Computed values

Task: estimate the harmonic transition-state theory on r2SCAN+rVV10//rev-vdW-DF2 result for dissociation of adsorbed cyclo[CCH2CH2CHCH(O)CH2CH2CH] into cyclo[CCCH2CH2CH(O)CHCH2CH2]* and H* on Ir(211) (remark: the same calculation in rev-vdW-DF2 missed its lab check on barriers).
Answer: log10 of the forward rate constant in s⁻¹ at 200 °C 11.4, log10 of the forward rate constant in s⁻¹ at 300 °C 11.7, log10 of the forward rate constant in s⁻¹ at 400 °C 11.9 and log₁₀(k_−1/s⁻¹), reverse step, per site with θ = 1 for each reacting adsorbate, T = 300 °C 4.1